{"compound": "HfZrAs₂S₂", "space_group": "Imm2, No. 44", "method": "r2SCAN", "Vzz(Hf) [×10²¹ V/m²]": 8.20, "asymmetry parameter of the electric field gradient at Hf": 0.63, "magnitude of the Hf quadrupole coupling constant [MHz]": 669, "highest pure quadrupole resonance frequency of hafnium [MHz]": 137, "Vzz(Zr) [×10²¹ V/m²]": 2.84, "asymmetry parameter of the electric field gradient at Zr": 0.76}
{"compound": "C₂₂H₃₀CoN₁₂O₈", "space_group": "P-1, No. 2", "method": "HSE06", "calculated direct band gap [eV]": 4.16}
{"compound": "Sc₆Au₅Sn", "space_group": "Immm, No. 71", "method": "r2SCAN", "average volume per atom [Å³ per atom]": 19.9}
{"compound": "BaLa₃Ru", "space_group": "C2/m, No. 12", "method": "r2SCAN", "Ba 5d projected DOS at the Fermi level (states/eV per Ba atom)": 1.27, "La 5d projected DOS at the Fermi level (states/eV per La atom)": 1.15, "La 4f projected DOS at the Fermi level (states/eV per La atom)": 0.10, "Ru 4d projected DOS at the Fermi level (states/eV per Ru atom)": 0.30}
{"compound": "Mg₃In₄Bi", "space_group": "C2/m, No. 12", "method": "r2SCAN", "ρλ along the worst axis [×10⁻¹⁶ Ω m²]": 15.8}
{"compound": "PdSe₈Cl₂", "space_group": "Pbca, No. 61", "method": "r2SCAN+rVV10", "average QTAIM atomic volume of Pd [Å^3]": 19.2, "average QTAIM atomic volume of Se [Å^3]": 27.6, "average QTAIM atomic volume of Cl [Å^3]": 28.2}
{"compound": "andrémeyerite (BaFe₂Si₂O₇)", "method": "r2SCAN+U", "n(O 2p) per atom summed over filled states": 5.2, "occupied O 2p band center relative to the valence band maximum [eV]": -4.39}
{"compound": "Cs₂YPaS₄", "space_group": "P2/m, No. 10", "method": "r2SCAN+rVV10", "first-neighbor distance r(Y–S) [angstrom]": 2.78, "first-neighbor distance r(Pa–S) [angstrom]": 2.80, "first-neighbor distance r(Cs–S) [angstrom]": 3.44}
{"compound": "TiRuAs", "space_group": "Ima2", "method": "r2SCAN", "remark": "metallic, and in good metals electrons carry most of the heat", "K/μ": 2.63, "longitudinal sound velocity [km s⁻¹]": 6.01, "shear wave velocity [km s⁻¹]": 3.02, "average sound velocity [km s⁻¹]": 3.39, "Debye temperature (ΘD) [K]": 410, "κ_min [W/m·K]": 1.1}
{"compound": "LaYAgAu", "space_group": "Amm2, No. 38", "method": "r2SCAN", "plasma frequency [eV]": 3.35, "vF,rms [×10⁵ m/s]": 3.99, "figure of merit ρ0λ [×10⁻¹⁶ Ω m²]": 18.4, "lowest free-carrier plasma energy [eV]": 3.18, "highest plasma frequency ωp in any direction [eV]": 3.55, "product of resistivity and electron mean free path along the most favourable axis [×10⁻¹⁶ Ω m²]": 16.4}
{"compound": "C16H24Cl4CuN2", "space_group": "C2", "method": "r2SCAN+rVV10", "magnitude of the Cu quadrupole coupling constant [MHz]": 54.9, "highest pure quadrupole resonance frequency of copper [MHz]": 27.4}
{"compound": "Cs₂AgSc₃F₁₂", "space_group": "R-3m, No. 166", "method": "r2SCAN", "ab-plane hole mass [m_e]": 38, "hole eff. mass (c direction) [m_e]": 12}